First-principles data

Task: estimate the TASK on r²SCAN geometries result for Si (Fd-3m) with V on 0.781% of the Si sites (3.9×10²⁰ cm⁻³) (periodic array of neutral dopants, at the undoped r2SCAN lattice, no spin-orbit coupling) (remark: not checked against measurements; its carriers are neither clearly free nor bound; the valence band edge is ill-defined).
Answer: mean energy of the majority-spin V d level in the conduction band (above the valence band edge) 1.40 eV, bottom of the majority-spin V d level in the conduction band (above the valence band edge) 1.13 eV, top of the majority-spin V d level in the conduction band (above the valence band edge) 1.70 eV, filling of the majority-spin V d level in the conduction band 0.0 % and share on V of the majority-spin V d level in the conduction band 48 %

Task: estimate the PBEsol ΔSCF on r²SCAN+rVV10 geometries result for an F atom (bonded to 2 Ru of the surface) of reacted hexafluorobutadiene (split into F (on Ru) and C4F5 (on O and Ru)) on Ru(0001) surface with a 1/4 ML p(2×2) oxygen adlayer in hcp hollow sites (coverage 0.99 per nm²) (remark: not checked against measurements; other products may be lower).
Answer: core-level F 1s binding-energy shift (relative to F bonded to C in gaseous C4F6, F-C 1.31 Å, after adding the adsorbate-free surface's work function) -6.42 eV

Task: estimate the PBEsol result for polar o-Hf0.5Zr0.5O2 with 6.25% of the cations replaced by Lu and 1.56% of the O sites left vacant as compensation ((001) film at -2% biaxial strain, one quasi-random Hf15Zr15Lu2O63 cell, lowest unconstrained path found for polarization reversal in 32 formula units) (remark: not checked against measurements; the path passes a structure below both polar states).
Answer: switching barrier 27.2 meV per formula unit

Task: estimate the PBEsol result for vacancy-assisted diffusion of substitutional Nb on W sites in tungsten (path: the lowest for long-range travel) (remark: this method missed its lab check).
Answer: migration barrier at a hydrostatic volume change of -1.5% 1.719 eV, migration barrier at a hydrostatic volume change of +1.5% 1.681 eV, migration barrier at -2% biaxial strain in the (110) plane in the most favourable orientation 1.605 eV, migration barrier at +2% biaxial strain in the (110) plane in the most favourable orientation 1.577 eV, migration barrier at -1% strain under uniaxial stress along [100] in the most favourable orientation 1.696 eV and migration barrier at +1% strain under uniaxial stress along [100] in the most favourable orientation 1.687 eV

Task: estimate the LAK on r²SCAN geometries result for an H atom (neighbours Zn at 1.68 Å (which has 3 O), Zn at 1.73 Å (3 O); nearest O at 2.53 and 2.75 Å) at an O vacancy holding one H (charge -1; as H on metal; the missing O was bonded to 4 Zn; nearest metals Zn at 1.6 Å, Zn at 1.7 Å, Zn at 1.7 Å, Zn at 2.2 Å and Zn at 3.5 Å) in amorphous ternary oxide containing gallium and zinc in a mole ratio of 1 to 5 (remark: such values missed their lab check, which had only other elements; a learned potential made the glass; metals trap two of the electrons, and in HSE06 such forms are almost never as stable as charge +1).
Answer: quadrupole coupling C_Q of ²H -0.040 MHz and field-gradient asymmetry η 0.63

Q: What does r2SCAN give for an O atom (bonded to 3 Ga at 1.83 to 1.91 Å) (the highest in coupling of 5 such) in Ga2O3 in the amorphous phase (defect-free, quenched sample 5) (remark: such values missed their lab check; a learned potential made the glass)?
A: The quadrupole coupling C_Q of ¹⁷O is 6.40 MHz and the field-gradient asymmetry η is 0.15.

Task: estimate the r2SCAN result for Sn hopping along the Rh/TiN coincidence interface (Rh(111) ∥ TiN(111), Ti-terminated) (matched at 16:13 surface cells, rotated by 13.9°, TiN strained by -0.4% and -0.4%) (remark: this method missed its lab check; an idealized interface; metastable, as the host can rebuild around the defect).
Answer: migration barrier of the pair of substitutional Sn and a vacancy on Rh sites (along [-101]) 1.93 eV and migration barrier of the pair of substitutional Sn and a vacancy on Rh sites (along [1-21]) 1.93 eV

Task: estimate the harmonic transition-state theory on optB88-vdW//rev-vdW-DF2 result for the reaction Ir(EtCp)(chd)* → Ir(chd)* + (EtCp)* on Ir(211) precovered with 5.5 H per nm² (1.82 nm² cell, chd: 1,3-cyclohexadiene) (remark: the same calculation in rev-vdW-DF2 missed its lab check on clean surfaces' barriers; may be too fast, as any rise to the separated fragments isn't counted).
Answer: log10 of the reaction probability per collision from the gas (300 °C, if the layer doesn't block it) 0.0

Q: What does r²SCAN on HSE06 geometries give for a B atom occupying a Ga lattice site complexed with a Ga vacancy defect (B_Ga–Vac_Ga) in gallium arsenide (charge -2, spin 1/2, about Cs symmetry, nucleus: Ga with 4 As at 2.45 to 2.49 Å, 5.76 Å from the atom with the most spin) (remark: the isotropic part lacks core polarization; in a test radical the isotropic part was over 25% off the all-electron value)?
A: The isotropic ⁶⁹Ga hyperfine coupling a is 34.8 MHz and the axial ⁶⁹Ga hyperfine coupling b (A∥ = a + 2b) is 5.79 MHz.

Task: estimate the ωB97M-V//r²SCAN+rVV10 result for the etch step *GaBr + HBr(g) → *GaBr-Br + H (on 1 P), where Br is shared with Ga (HBr splitting its H-Br bond; once the site has reacted with 1 HBr) on bare (110) facet of GaP (1.25 nm² cell) (remark: not checked against measurements; a barrierless path may exist; a higher saddle may lie on the way; the saddle covers only a later part of the step).
Answer: activation barrier (from the start of the path) 1.03 eV and transition-state energy (relative to the separated reactants) -0.74 eV

Task: estimate the r2SCAN result for Y_Zr substitutional defect in amorphous Zr41Si11N48 (mean over sites) (remark: not checked against measurements; a learned potential made the glass).
Answer: substitution energy (against bulk Y and bulk Zr) 0.21 eV

Task: estimate the rev-vdW-DF2//r²SCAN+rVV10 result for the etch step HF(g) → F (on 1 Zr) + H (on 1 O), with the surface's Zr-O formed, and Zr-O parted (HF splitting its H-F bond, starting over Zr and O) on bare (001) surface of monoclinic ZrO2 (1.07 nm² cell) (remark: not checked against measurements; the surface is metastable, as it has a lower form).
Answer: reaction energy (from the separated reactants to the product) -2.73 eV

Q: What does LDA give for scandium and tungsten co-doped tetragonal-phase HfO2 (P42/nmc), at 12.5% and 6.25% of cation sites, respectively (stress-free, one quasi-random Hf26Sc4W2O64 cell) (remark: not checked against measurements; the tetragonal cell is distorted, and is tetragonal only on average)?
A: The mean optical permittivity is 5.31.

Q: What does r2SCAN give for Rh (fcc) sigma-9 (114)[1-10] symmetric tilt boundary containing Ti (substituting for Rh 0.7 Å from the boundary plane, one solute atom per 1.23 nm²) (remark: this method missed its lab check)?
A: The segregation energy from a substitutional site in bulk Rh (negative if bound) is -0.03 eV.

Task: estimate the r²SCAN+rVV10//rev-vdW-DF2 result for decomposition of SiCl4* to SiCl3* + Cl* on Ni/Si-terminated NiSi(111) preloaded with 1.9 (EtCp)/nm² (1.54 nm² cell) (remark: the same calculation in rev-vdW-DF2 missed its lab check on clean surfaces' barriers; the clean surface's cell may differ in width).
Answer: energy of the transition state less that on the clean surface, both relative to the gas -0.02 eV

Q: What does HSE06 give for a Ge atom occupying an Y lattice site complexed with a N atom occupying an O lattice site (Ge_Y–N_O) in C-type yttria (charge +3, spin 1/2, on the Y site with 6 O at a mean 2.28 Å, about C1 symmetry, nucleus: Y with 6 O at 2.18 to 2.42 Å, 3.3 Å from the atom with the most spin) (remark: the isotropic part lacks core polarization)?
A: The isotropic ⁸⁹Y hyperfine coupling a is -6.29 MHz and the axial ⁸⁹Y hyperfine coupling b (A∥ = a + 2b) is -1.13 MHz.

Q: What does r2SCAN give for an O atom (bonded to 2 In and 2 Zn; 3.34 Å from the defect) at an O vacancy (charge +2; the missing O was bonded to 3 In and 1 Zn; nearest metals Zn at 1.8 Å, In at 2.5 Å, In at 2.7 Å, In at 2.7 Å and Zn at 3.0 Å) in amorphous ternary oxide containing indium and zinc in a mole ratio of 1 to 1 (remark: not checked against measurements; a learned potential made the glass; includes a lasting rearrangement of the glass; without the cell's charged background, about 0.2 eV higher per unit of positive charge; with the core hole its sign may differ)?
A: The initial-state O 1s binding-energy shift (relative to its element's mean in the defect-free film) is -0.24 eV and the initial-state O 1s binding-energy shift (relative to the same atom without the defect) is -0.43 eV.

Task: estimate the r²SCAN ΔSCF on r²SCAN+rVV10 geometries result for a C atom (in C12H33HfN4; bonded to 3 H and C; C-C 1.52 Å) of reacted Hf(NEtMe)4 (turned into C12H33HfN4 (with H from the slab, on O)) on a-SiO2 (4.1 OH/nm²) (coverage 0.69 per nm²) (remark: not checked against measurements; one small patch, and a learned potential made the glass; the surface is metastable, as it has a lower form; other products may be lower).
Answer: core-level C 1s binding-energy shift (relative to C bonded to 3 H and C in gaseous Hf(NEtMe)4) 0.03 eV

Task: estimate the binary-encounter-Bethe (BEB) theory on G0W0 levels//ωB97X-D3(BJ) result for gaseous TaCl3 (name: tantalum trichloride) (remark: not checked against measurements; a ground state's spin is unsure; spin-contaminated).
Answer: total electron-impact ionization cross section at 50 eV 14.8 Å², total electron-impact ionization cross section at 70 eV 15.2 Å², total electron-impact ionization cross section at 100 eV 14.5 Å², total electron-impact ionization cross section at 200 eV 11.1 Å², total electron-impact ionization cross section at 500 eV 6.37 Å² and total electron-impact ionization cross section at 1000 eV 3.82 Å²

Task: estimate the DD-PBE0 on HSE06 geometries result for Nb on Hf's site next to interstitial H in monoclinic HfO2 (P21/c) (charge -1, spin 1/2, about C1 symmetry, nucleus: Nb with 1 H at 1.76 Å and 7 O at 2.08 to 2.32 Å, part of the defect and with the most spin).
Answer: net spin on the atom (in its Voronoi cell) 0.787 electrons

Q: What does optB88-vdW on rev-vdW-DF2 geometries give for an ordered monolayer of the thiol C6H5F9S (R-SH → RS* + ½ H2, R = 1H,1H,2H,2H-perfluorohexyl) on unmodified TiN (100) surface (2.8 molecules per nm², 1 per cell) (remark: this kind of calculation missed its lab check; such changes were mostly too negative; noisy by about 0.05 eV)?
A: The change in work function on coating is 1.45 eV.

Task: estimate the PBEsol on r²SCAN geometries result for Na on Mo's site in Mo2C (Pbcn) (rich limits set by the pure elements or spontaneous vacancies, ignoring other compounds) (remark: not checked against measurements).
Answer: solution energy (Mo-rich, Na from bulk Na) 2.85 eV and solution energy (C-rich, Na from bulk Na) 2.55 eV

Task: estimate the transition-state theory on HSE06-D3(BJ)//r²SCAN+rVV10 result for the etch step (*Ge)GeH2F + HF(g) → *GeH + GeH2F2(g) (HF breaking the last Ge-Ge back bond) on Ge(111) with a monolayer of H (one on each outermost Ge atom) (1.25 nm² cell) (remark: r2SCAN+rVV10 missed its lab check on barriers).
Answer: log10 of the rate of crossing the barrier in s⁻¹ (from the gas at 1 Torr, per free site, 25 °C) -22.4, log10 of the rate of crossing the barrier in s⁻¹ (from the gas at 1 Torr, per free site, 250 °C) -11.6, log10 of the rate of crossing the barrier in s⁻¹ (from the gas at 1 Torr, per free site, 600 °C) -5.8, log10 of the rate constant of crossing the barrier in s⁻¹ (from the adsorbed state, 25 °C) -18.6, log10 of the rate constant of crossing the barrier in s⁻¹ (from the adsorbed state, 250 °C) -5.5 and log10 of the rate constant of crossing the barrier in s⁻¹ (from the adsorbed state, 600 °C) 1.5

Task: estimate the r2SCAN result for an O atom (bonded to 1 In, 1 Ga and 1 Zn; 2.82 Å from the defect) at an O vacancy holding one H (charge +1; as H on metal; the missing O was bonded to 1 In and 2 Ga; nearest metals Ga at 2.1 Å, In at 2.5 Å, Ga at 2.6 Å, Ga at 3.2 Å and Ga at 3.4 Å) in a-InGaZnO (In:Ga:Zn = 1:4:1) (remark: such values missed their lab check; a learned potential made the glass).
Answer: quadrupole coupling C_Q of ¹⁷O 6.32 MHz and field-gradient asymmetry η 0.52

Q: What does LAK on r²SCAN geometries give for silicon-doped Ga2O3 in the α (R-3c) phase (Si on 6.25% of Ga sites, 2.6×10²¹ Si atoms per cm³) (periodic array of neutral dopants, at the undoped r2SCAN lattice, no spin-orbit coupling) (remark: not checked against measurements)?
A: The Fermi level above the conduction band edge (undoped host with as many electrons in rigid bands) is 1.784 eV and the density of states at the Fermi level (undoped host with as many electrons in rigid bands) is 3e+21 per eV per cm³.

Task: estimate the r2SCAN result for a P atom occupying a Si lattice site (P_Si) in hafnium silicate (I41/amd) (charge -1) (remark: such values missed their lab check; the frozen core may make Si's shifts 10 to 20% too large).
Answer: initial-state Si 2p binding-energy shift from the perfect crystal (one atom 2.9 Å from the defect's centre) -0.28 eV

Q: What does rev-vdW-DF2//r²SCAN+rVV10 give for tetragonal SrTiO3(001) with a TiO2 top layer, initially bare, after 2.5 HBr per nm² are adsorbed (1.21 nm² cell) (remark: a rebuilt layer, which a real surface needn't reach)?
A: The shift of the vacuum level from the unmodified surface (against the potential deep in the slab) is 0.96 eV.

Q: What does r²SCAN ΔSCF on HSE06 geometries give for an O atom (bonded to 2 Si at 1.61 to 1.63 Å with an angle of 151°; 3.6 Å from the defect's centre; 5.4 Å into the amorphous SiO2 from the interface) at interstitial H (charge +1; 3.3 Å into the amorphous SiO2 from the interface) in a stack of amorphous Al2O3 on an amorphous SiO2 substrate (remark: atoms' shifts narrowly missed their lab check; one small model of the interface)?
A: The core-level O 1s binding-energy shift (relative to the same atom without the defect) is 0.78 eV.

Task: estimate the TASK result for interstitial H near the interface of Al2O3 on cation-terminated In0.5Ga0.5As(001) (5.1 Å into the amorphous Al2O3 from interface 1, the upper cation-terminated (001) face of In0.5Ga0.5As against Al2O3, bonded to 1 O at charge +1, bonded to 2 Al at charge -1) (remark: one site in one model; shallow levels aren't counted; includes a wider rearrangement of the stack).
Answer: stable charge across the gap of In0.5Ga0.5As 1 e

Task: estimate the collision-limit rate theory on ωB97M-V//ωB97X-D3(BJ) result for the gas-phase ligand exchange MgCp2 + AlH3 → MgHCp + AlH2Cp (remark: not checked against measurements; no saddle was found, and the real rate may be far lower).
Answer: log10 of an upper bound on the rate constant in cm³ molecule⁻¹ s⁻¹ (100 °C, high-pressure limit) -14.9, log10 of an upper bound on the rate constant in cm³ molecule⁻¹ s⁻¹ (200 °C, high-pressure limit) -13.3, log10 of an upper bound on the rate constant in cm³ molecule⁻¹ s⁻¹ (300 °C, high-pressure limit) -12.2 and log10 of an upper bound on the rate constant in cm³ molecule⁻¹ s⁻¹ (400 °C, high-pressure limit) -11.5

Task: estimate the rev-vdW-DF2//r²SCAN+rVV10 result for the removal of one surface atom as Au(g) on initially bare Au(111), after adsorbing 10.3 O per nm² (0.87 nm² cell) (remark: not checked against measurements; a rebuilt layer, which a real surface needn't reach; an upper bound).
Answer: removal energy (at the easiest site found, with any ligands taken from the surface) 3.55 eV

Q: What does r²SCAN+rVV10 give for a Hf atom (bonded to 4 N, and to 2 O of the surface) of intact adsorbed Hf(NEtMe)4 on Mo(110)-(2×1) with 0.5 ML of O in threefold hollow sites (coverage 0.55 per nm²) (remark: at best metastable, as a reacted form is lower)?
A: The shortest bond length Hf-N is 2.06 Å, the longest bond length Hf-N is 2.32 Å, the shortest bond length Hf-O (to the surface) is 2.22 Å, the longest bond length Hf-O (to the surface) is 2.29 Å and the height above the adsorbate-free surface's top heavy atom is 1.9 Å.